formula  space group  case  method  remark  result
clean (110) surface of molybdenum  -  N atom (bonded to 2 C and Ti) of intact adsorbed Ti(NMe2)4, coverage 0.89 per nm²  r²SCAN+rVV10  -  minimum N–C bond length 1.44 Å; longest N–C bond length 1.45 Å; bond length d(N-Ti) 1.96 Å; height above the topmost non-hydrogen atom of the adsorbate-free surface 4.6 Å
InGaZnO4 (amorphous)  -  O atom (bonded to 1 Ga and 2 Zn; 3.99 Å from the defect) at an O vacancy (charge 0; the missing O was bonded to 1 In, 2 Ga and 1 Zn; nearest metals Ga at 1.5 Å, Ga at 1.7 Å, Zn at 2.2 Å, In at 2.4 Å and Ga at 3.5 Å)  LAK on r²SCAN geometries  such values missed their lab check; a learned potential made the glass  ¹⁷O QCC (C_Q) -4.17 MHz
a-In–Ga–Zn–O with cation ratio In:Ga:Zn = 5:1:3  -  In atom (with a share of the trapped electrons; neighbours O at 2.26, 2.32, 2.47 and 2.51 Å; nearest metal Ga at 3.12 Å; 3.08 Å from the defect) at interstitial H (charge -1; as a hydroxyl; nearest metals Zn at 2.4 Å, In at 2.5 Å, In at 2.6 Å, In at 2.9 Å and In at 3.1 Å)  r2SCAN meta-GGA  a learned potential made the glass; it may ionize in a larger cell; metals trap two of the electrons, and in HSE06 such forms are almost never as stable as charge +1; includes a lasting rearrangement of the glass  Δns in the atomic sphere relative to the same atom without the defect 0.26
Sr-Ag compound SrAg5  #191  -  r²SCAN + spin-orbit coupling + Boltzmann transport  the same calculation in r2SCAN missed its lab check  electron mean free path in the a direction at 295 K, as the ρλ product over the electron-phonon resistivity 14.7 nm; c-axis electron mean free path at 295 K, ρλ/ρph 17.4 nm; electron mean free path along [100], weighted by contribution to the current, at 295 K 16.3 nm; current-weighted average electronic mean free path in the c direction at 295 K 17.4 nm
dissociation of adsorbed Si2H6 to adsorbed SiH3SiH2 and H on Ru(0001) with 1.9 preadsorbed acetylacetonate ligands per nm²  -  1.59 nm² cell, acac: acetylacetonate  optB88-vdW//rev-vdW-DF2  the same calculation in rev-vdW-DF2 missed its lab check on clean surfaces' barriers; an adsorbate has partly split; it may split as it lands  transition-state energy relative to the adsorbed reactant 0.01 eV
aqueous conversion of [WO2(C6H4NO2)(OH)(H2O)] (distorted octahedral, singlet, ligand bound by 1 carboxyl O and 1 ring N) to [WO2(C6H4NO2)(OH)] (trigonal bipyramidal, singlet, ligand bound by 1 carboxyl O and 1 ring N)  -  balanced by liquid water; ligand, in any protonation state: picolinate  PBE0-D3(BJ)/SMD//B3LYP-D4 with no outer waters  not checked against measurements  standard Gibbs free energy change at 25 °C 13.4 kJ mol⁻¹
an O vacancy near the interface of amorphous Al2O3 on amorphous In3GaZn2O8  -  0.4 Å into the amorphous Al2O3 from interface 2, total charge +2, reaction: H in the O vacancy + H on a nearby anion → the vacancy + H2  HISS + transition-state theory with a kT/h prefactor  one path at one site in one model; not checked against measurements  lg(kf/s⁻¹), ZPE-corrected, at 125 °C 4.2; lg(kf/s⁻¹), ZPE-corrected, at 400 °C 8.0; log10 of the ZPE-corrected reverse rate constant in s⁻¹ at 125 °C 8.4; log10 of the ZPE-corrected reverse rate constant in s⁻¹ at 400 °C 10.5
4H-SiC  -  aluminum dopant on a silicon site, in its lowest form at each charge  DD-r²SCAN  not checked against measurements  charge-state -1 relaxation volume, Fermi level pinned to the valence band edge 3.8 Å^3; V_rel (q = -1, EF = CBM) 3.3 Å^3; gradient of formation energy against tensile biaxial strain, (001) plane, charge -1, p-type limit (EF at VBM) -69 meV/%; dE^f/dε under [100] uniaxial tension, charge state -1, EF = EV -28 meV/%